Compound	System	Functional	Remark	Desorption energy of the gaseous product [eV]
α-cristobalite SiO2(101) with 4.9 single silanols per nm²	reaction O-SiMe3* + ZrCp(NMe2)3 → O-Zr(C5H5)(NMe2)2* + SiMe3(NMe2) (inhibitor's displacement; following O-H* + SiMe3(NMe2) → O-SiMe3* + HNMe2; the grafted Si is bonded to one O of the surface), 1.63 nm² cell	r2SCAN+rVV10	not checked against measurements; includes a rearrangement after desorption	-0.89
bare monoclinic HfO2(001)	etch step *Hf + *OH + HF(g) → *Hf-F + H2O(g) (HF turning OH into H2O; once the site has reacted with 1 HF), 1.06 nm² cell	ωB97M-V//r2SCAN+rVV10	not checked against measurements; a better way to the gas may need less; the surface is metastable, as it has a lower form	1.90
Si(100)-(2×1), with one Cl on each dimer atom	etch step (*Ge)SiCl3 + Cl(g) → *Ge• + SiCl4(g) (Cl• breaking the last Si-Ge back bond, from the Si side; once the site has reacted with 2 Cl2; Ge in place of three of the site's Si neighbours), 1.18 nm² cell	RPBE//r2SCAN+rVV10	not checked against measurements; includes the strain of a crowded layer; other bonds change too	-0.19